Simulation summary

1. Hf₂ZrPt₃Al₃ (Amm2): r2SCAN (remark: doubtful: the cells may differ in a second way, such as a distortion that only some of them made, so their differences needn't come from the stated change) reflectance at 589 nm 53.11 %, refractive index at 589 nm 3.411, extinction coefficient at 589 nm 3.105, refractive index at 193 nm 1.904, extinction coefficient at 193 nm 2.144
2. Ag₂AuIn (Fm3̄m): r2SCAN (remark: doubtful: two programs disagree under PBEsol) reflectance at 589 nm 72.29 %, extinction coefficient at 589 nm 4.062, refractive index at 193 nm 1.055, extinction coefficient at 193 nm 1.421
3. LiNbO3-type MgTiO3 (R3c), W substituting for Ti, 1 in 8: PBEsol reflectance at 589 nm 15.36 %, refractive index at 589 nm 2.289, extinction coefficient at 589 nm 0.001, refractive index at 193 nm 2.268, extinction coefficient at 193 nm 0.930
4. Zr₃Ti₃GaSb₂ (P6̄2m): TM reflectance at 589 nm 46.16 %, refractive index at 589 nm 2.797, extinction coefficient at 589 nm 2.523, refractive index at 193 nm 2.092, extinction coefficient at 193 nm 2.513
5. Ba₂Mg₆SiGe₂ (Amm2): PBEsol reflectance at 589 nm 55.65 %, refractive index at 589 nm 3.652, extinction coefficient at 589 nm 3.361, refractive index at 193 nm 0.583, extinction coefficient at 193 nm 1.618
6. Mg3CuAl3Ge2 (P-62m): r2SCAN reflectance at 589 nm 65.88 %, refractive index at 589 nm 4.327, extinction coefficient at 589 nm 4.728, refractive index at 193 nm 0.546, extinction coefficient at 193 nm 2.342
7. C (Fd-3m), Se substituting for C, 1 in 54: r2SCAN (remark: doubtful: the moment doesn't fit the electron count, so bands are partly filled on this k-mesh) reflectance at 589 nm 4.080 %, refractive index at 589 nm 1.156, extinction coefficient at 589 nm 0.415, refractive index at 193 nm 2.894, extinction coefficient at 193 nm 0.386
8. NaGaO₂ (I4̄2d), magnesium dopant on a sodium site, 1 in 8: r2SCAN reflectance at 589 nm 2.181 %, refractive index at 589 nm 1.344, extinction coefficient at 589 nm 0.040, refractive index at 193 nm 1.699, extinction coefficient at 193 nm 0.432